Simulation summary

With one-shot HSE06 on r2SCAN+rVV10 orbitals and geometries, we obtain for a free-standing (100) film of 6 cation layers cut from monoclinic (P21/c) HfO2 (1×2 cell, bare) (remark: not checked against measurements; the k-mesh can miss a band edge) an ionisation energy (mean of both faces) of 8.30 eV, an electron affinity (mean of both faces) of 2.92 eV and a calculated band gap (counting any surface states) of 5.38 eV.